Computed values

Within HSE06, Na$_3$Ni$_2$O$_6$Sc [C2/m, no. 12] is found to have a sizes of the largest moments within atomic spheres (Ni) of 0.93 μB and a sizes of the largest moments within atomic spheres (O) of 0.12 μB.
Within r²SCAN, GaMoTi$_3$ [Cmcm, no. 63] is found to have a reflectance (450 nm) of 56 %, a reflectance (550 nm) of 58 %, a reflectance (633 nm) of 59 % and a reflectance (650 nm) of 60 %.
Within r2SCAN+U, Mg$_3$O$_4$V [P2/c, no. 13] is found to have a mean electron mass of 0.38 electron masses.
B$_2$H$_2$In$_2$Na$_2$O$_{18}$P$_4$ [P2$_1$/c, no. 14] was studied in r²SCAN, where its quadrupole coupling size (In) equals 21.3 MHz, its highest NQR line (In) equals 3.25 MHz, its field gradient Vzz (H) equals 4.07 ×10²¹ V/m², its field gradient's asymmetry (H) equals 0.12, its quadrupole coupling size (H) equals 0.281 MHz and its highest NQR line (H) equals 0.219 MHz.
Within r2SCAN+U, K4LiPu3O8 [C2/m] is found to have a mean Bader charge (K) of 0.81 e, a mean Bader charge (Li) of 0.92 e, a mean Bader charge (Pu) of 2.24 e and a mean Bader charge (O) of -1.36 e.
Within r2SCAN+rVV10, Ba3OSeS [P21/m, #11] is found to have an electron density of states mass of 0.74 m_e, an effective density of conduction states at 300 K of 1.6e+19 per cm³, a distance to the next conduction band of 0.50 eV, a hole mass of 1.3 m_e, a hole density of states mass of 3.0 m_e and an effective density of valence states at 300 K of 1.3e+20 per cm³.
Within r²SCAN, Ni$_2$P$_3$Zr$_2$ [C2/m, no. 12] is found to have an interband ε2 (3 eV) of 14 and an interband ε2 (5 eV) of 9.5.
Cl$_8$Ge$_3$Mn [P1, no. 1] was studied in r2SCAN+U+rVV10, where its largest spin moment within a sphere equals 4.46 μB.
Within HSE06, AgLi$_2$O$_4$P [I$\bar{4}$2m, no. 121] is found to have a computed band gap of 3.94 eV.
Within r2SCAN+rVV10, C$_{13}$H$_{18}$BrNO$_2$ [P2$_1$, no. 4] is found to have an energy above hull of 127 meV/atom, a cohesive energy of 4.66 eV/atom and a density of 1.54 g/cm³.
Within r2SCAN+rVV10, ErRb$_3$Sc$_2$Se$_6$ [C2/m, no. 12] is found to have a distance to the next valence band of 0.00 eV.
MgMnSb [Pnma, no. 62] was studied in r2SCAN + SOC, where its magnetic anisotropy constant equals 0.19 MJ/m³ and its magnetic anisotropy energy equals 0.076 meV per magnetic atom.